{"compound": "a single V adatom on Au(100)", "method": "r²SCAN+rVV10", "nearest-neighbor Au distance at the lowest-energy site [angstrom]": 2.62, "adatom z coordinate at its ground-state site, with the clean surface's topmost atom at z = 0 [angstrom]": 1.53, "Bader charge in the most favourable adsorption site [e]": 1.09, "absolute Hirshfeld spin moment of the adatom at its most stable site [μB]": 2.86}